First-principles data

Zn<sub>4</sub>InPbSi<sub>2</sub>As<sub>8</sub> (Amm2, no. 38), [010] axis strained by +2%, remaining dimensions unchanged by GAM -> near-Fermi-level density of states (DOS, window half-width ≈ 0.4 eV) 0.378 states/eV per atom, strain energy per atom 1.989 meV/atom, uniaxial tensile stress (negative in compression) 1.522 GPa
Fe<sub>2</sub>Rh<sub>8</sub>Zn<sub>2</sub>SnPb<sub>3</sub> (I4/mmm, no. 139), uniaxial strain ε = +0.8% along [001] by DFT-HSE06 (remark: doubtful: the run may have ended in a false, metastable or unconverged electronic or spin state) -> near-Fermi-level density of states (DOS, window half-width ≈ 0.4 eV) 0.305 states/eV per atom, spin polarization near E<sub>F</sub> -32.41 %, largest atomic spin magnetic moment 3.644 μB
LiZrCoSi (P4/nmm) by DFT-PBEsol -> near-Fermi-level density of states (DOS, window half-width ≈ 0.4 eV) 0.485 states/eV per atom, spin polarization near E<sub>F</sub> -26.48 %, largest atomic spin magnetic moment 0.631 μB, configurational energy (F-43m ordering taken as zero) 240.4 meV/atom
Ti<sub>4</sub>RuFe<sub>3</sub> (I4/mmm, no. 139), -2.25% biaxial (001) strain at constant perpendicular cell length by BLYP -> near-Fermi-level density of states (DOS, window half-width ≈ 0.4 eV) 0.487 states/eV per atom
Nb<sub>3</sub>MoAl<sub>4</sub> (Amm2, no. 38) by vdW-DF2 -> near-Fermi-level density of states (DOS, window half-width ≈ 0.4 eV) 0.723 states/eV per atom
Ta<sub>2</sub>Ag<sub>9</sub>Ni (I4/mmm, no. 139), ordered, space group I4/mmm, 67% unlike pairs by DFT-PBEsol -> near-Fermi-level density of states (DOS, window half-width ≈ 0.4 eV) 1.024 states/eV per atom, spin polarization near E<sub>F</sub> 12.81 %, largest atomic spin magnetic moment 1.029 μB, configurational energy (P4/mmm ordering taken as zero) 22.74 meV/atom
Fe<sub>4</sub>CoNi<sub>15</sub> (P4/mmm, no. 123), [110] axis strained by -3%, remaining dimensions unchanged by DFT-r2SCAN -> near-Fermi-level density of states (DOS, window half-width ≈ 0.4 eV) 0.703 states/eV per atom, spin polarization near E<sub>F</sub> -60.11 %, largest atomic spin magnetic moment 3.170 μB, strain energy per atom 13.34 meV/atom, uniaxial tensile stress (negative in compression) -13.59 GPa
HfTi<sub>2</sub>Te<sub>6</sub> (P-31c, no. 163) by rev-vdW-DF2 -> near-Fermi-level density of states (DOS, window half-width ≈ 0.4 eV) 0.509 states/eV per atom, energy relative to the P-31m ordering with 67% unlike pairs -0.424 meV/atom
PdRh<sub>3</sub>Ni<sub>4</sub>As<sub>2</sub>P<sub>2</sub> (Fmm2, no. 42) by DFT-r2SCAN -> near-Fermi-level density of states (DOS, window half-width ≈ 0.4 eV) 0.338 states/eV per atom
LiTaO<sub>2</sub> (P-6m2, no. 187) by MVS -> near-Fermi-level density of states (DOS, window half-width ≈ 0.4 eV) 0.450 states/eV per atom
V<sub>8</sub>CrMo<sub>3</sub> (C2/m, no. 12) by DFT-r2SCAN -> near-Fermi-level density of states (DOS, window half-width ≈ 0.4 eV) 1.098 states/eV per atom
HfSn7B4N4 (Cm) by TPSS -> near-Fermi-level density of states (DOS, window half-width ≈ 0.4 eV) 0.243 states/eV per atom
Mn<sub>3</sub>Hg<sub>3</sub>S<sub>4</sub>Te<sub>2</sub> (P3m1, no. 156), at the lattice parameters of Zn<sub>3</sub>Hg<sub>3</sub>S<sub>4</sub>Te<sub>2</sub> by DFT-PBEsol -> near-Fermi-level density of states (DOS, window half-width ≈ 0.4 eV) 0.332 states/eV per atom, spin polarization near E<sub>F</sub> -58.01 %, largest atomic spin magnetic moment 4.277 μB
Pd<sub>3</sub>TiTeSe<sub>7</sub> (Cm, no. 8), at the lattice parameters of Pt<sub>3</sub>TiTeSe<sub>7</sub> by HSE06+D3(BJ) -> near-Fermi-level density of states (DOS, window half-width ≈ 0.4 eV) 0.203 states/eV per atom
Pd<sub>8</sub>Sn<sub>3</sub> (C2/m, no. 12), uniaxial strain ε = +4.5% along [100] by DFT-PBEsol (remark: doubtful: the average over energy may be far from the value at the Fermi level itself, and can even change the other way) -> near-Fermi-level density of states (DOS, window half-width ≈ 0.4 eV) 0.475 states/eV per atom
CaRhAs (P2<sub>1</sub>3, no. 198) by DFT (LDA) -> near-Fermi-level density of states (DOS, window half-width ≈ 0.4 eV) 0.340 states/eV per atom